Simulation summary

| Formula | Symmetry | System | Functional | Remark | Result |
|---|---|---|---|---|---|
| trigonal Zn<sub>6</sub>Cd<sub>2</sub>S<sub>7</sub>Se | P3m1 | +1.6% biaxial strain parallel to (0001), zero out-of-plane strain | Stillinger-Weber (force field) | - | elastic strain energy 6.485 meV/atom; direction-averaged in-plane stress σ<sub>ip</sub> (positive for tension) 2.989 GPa |
| rhombohedral ordered CdSe<sub>0.25</sub>Te<sub>0.75</sub> | R3m | under biaxial strain of +3% in the (10-10) plane | PBEsol | - | elastic strain energy 10.76 meV/atom; direction-averaged in-plane stress σ<sub>ip</sub> (positive for tension) 1.823 GPa |
| CsLaNF | R3m | +1.5% uniaxial strain along [11-20] | PBE | - | elastic strain energy 1.114 meV/atom; uniaxial tensile stress (negative in compression) 1.106 GPa |
| ordered As<sub>2</sub>S<sub>1.5</sub>Se<sub>1.5</sub> | - | two-dimensional crystal, ε<sub>biax</sub> = +2% in plane | PBE | - | elastic strain energy 3.341 meV/atom; mean normal membrane stress (tension positive) 0.908 N/m |
| tetragonal Al<sub>2</sub>IrTa | I-4m2 | under uniaxial strain of +2.4% in the [110] direction | LDA | doubtful: it includes the strain energy of another functional's geometry | elastic strain energy 10.52 meV/atom |
| tetragonal BaTiO3 | P4mm | +2% uniaxial strain along [100] | rigid-ion Morse (force field) | doubtful | elastic strain energy 1.991 meV/atom; uniaxial tensile stress (negative in compression) 2.441 GPa |
| monoclinic Al<sub>3</sub>Sc<sub>2</sub>YN<sub>6</sub> | C2/m | under biaxial strain of -2% in the (001) plane | PET-OMAD-S (machine-learned potential) | - | elastic strain energy 12.48 meV/atom; direction-averaged in-plane stress σ<sub>ip</sub> (positive for tension) -9.998 GPa |
| monoclinic Hg<sub>5</sub>CdS<sub>6</sub> | Pm | -2.25% biaxial strain parallel to (001), zero out-of-plane strain | r2SCAN | doubtful: it includes the strain energy of another functional's geometry | elastic strain energy -2.157 meV/atom |